With HSE06, we obtain for a nitrogen–zirconium defect pair (N(O)–Zr(Hf)) in monoclinic HfO2 in P21/c (charge +2, spin 1/2, on the O site with 3 Hf at a mean 2.08 Å, about C1 symmetry, nucleus: Zr with 6 O at 2.04 to 2.28 Å and 1 N at 2.15 Å, part of the defect, 2.15 Å from the atom with the most spin) (remark: the isotropic part lacks core polarization) a ⁹¹Zr anisotropic hyperfine coupling constant b (A∥ = a + 2b) of -1.02 MHz.
With RPBE + harmonic transition-state theory on rescaled r²SCAN geometries and vibrations, we obtain for a single B atom inserted into amorphous TiSi (mean across supercells, quantum tunneling not included) (remark: not checked against measurements; the chain of hops may not join up in DFT; for H in metallic glasses such barriers are mostly above the measured ones; a learned potential made the glass; may be off by several orders of magnitude) a common logarithm of the diffusion coefficient D (m² s⁻¹) at 25 °C of -39.4, a common logarithm of the diffusion coefficient D (m² s⁻¹) at 100 °C of -32.8 and a common logarithm of the diffusion coefficient D (m² s⁻¹) at 400 °C of -21.1.
With r²SCAN+rVV10, we obtain for Pca2₁ Hf0.75Zr0.25O2 with 6.25% Si on the cation sites (relaxed lattice parameters and positions (zero stress), one Hf23Zr7Si2O64 SQS, no configurational averaging) an effective number of nearest neighbors of O of 3.1 and a mean O bond length of 2.082 Å.
With CCSD(T)//ωB97X-D3(BJ), we obtain for the gas-phase dissociative electron attachment e⁻ + Mo(NtBu)Cl → MoCl⁻ + NtBu (remark: not checked against measurements; some of this molecule's thresholds have a large triples correction; a ground state's spin is unsure) a minimum energy thermochemically required for the reaction at 0 K of 3.76 eV.